Calculated properties

When LiGeNO in Pmmn is calculated with GW (G₀W₀@HSE06), the calculated minimum direct energy gap is 4.103 eV.
When YTiO in P4/nmm is calculated with r²SCAN+SOC, the density of states N(E) averaged over approximately E_F ± 0.2 eV is 0.875 states/eV per atom.